DFT (r2SCAN) run on Nb6WRh (No. 139), neutral niobium monovacancy (8-fold site), 32-atom supercell finished: near-Fermi-level density of states (DOS, window half-width ≈ 0.4 eV) = 0.847 states/eV per atom
DFT-PBEsol run on Ti6CoSe2 (No. 157) finished: near-Fermi-level density of states (DOS, window half-width ≈ 0.4 eV) = 0.784 states/eV per atom
r²SCAN+D3(BJ) run on Hf3VS4Se4 (No. 6) finished: near-Fermi-level density of states (DOS, window half-width ≈ 0.4 eV) = 0.288 states/eV per atom, spin polarisation of the electronic states near the Fermi level = 68.46 %, largest on-site spin moment = 1.412 μB
DFT (LDA) run on La4GePTe2 (No. 10), neutral antisite tellurium on the phosphorus sublattice, 32-atom supercell finished: near-Fermi-level density of states (DOS, window half-width ≈ 0.4 eV) = 0.337 states/eV per atom
hybrid DFT (HSE06) run on Cu2SnTe3 (Cm), Re substituting for Sn, 1 in 5 finished: near-Fermi-level density of states (DOS, window half-width ≈ 0.4 eV) = 0.112 states/eV per atom
r²SCAN+rVV10 run on HfRhNi2 (No. 123), neutral hafnium monovacancy, 32-atom supercell finished: near-Fermi-level density of states (DOS, window half-width ≈ 0.4 eV) = 0.731 states/eV per atom, spin polarisation of the electronic states near the Fermi level = -39.67 %, total magnetic moment per cell = 7.774 μB, largest on-site spin moment = 0.543 μB
DFT-PBEsol run on La3Rh9P2 (No. 164), neutral lanthanum monovacancy (site 2 of 2), 28-atom supercell finished: near-Fermi-level density of states (DOS, window half-width ≈ 0.4 eV) = 0.785 states/eV per atom
rVV10 run on 4Hc-TaSe2 (P63mc), Sn substituting for Ta (site 1 of 2), 1 in 12 finished: near-Fermi-level density of states (DOS, window half-width ≈ 0.4 eV) = 0.661 states/eV per atom
DFT-PBEsol run on ScPd7P2 (No. 139), neutral phosphorus monovacancy, 30-atom supercell finished: near-Fermi-level density of states (DOS, window half-width ≈ 0.4 eV) = 0.341 states/eV per atom
DFT (LDA) run on SnGe (No. 2) finished: near-Fermi-level density of states (DOS, window half-width ≈ 0.4 eV) = 0.088 states/eV per atom
DFT (r2SCAN) run on Ta2Ge (No. 140), substitutional tin on the germanium site, 25% Sn substitution finished: near-Fermi-level density of states (DOS, window half-width ≈ 0.4 eV) = 0.572 states/eV per atom
DFT (r2SCAN) run on Y3ZnGa3Ge2 (No. 157), neutral interstitial oxygen, 27-atom supercell finished: near-Fermi-level density of states (DOS, window half-width ≈ 0.4 eV) = 0.334 states/eV per atom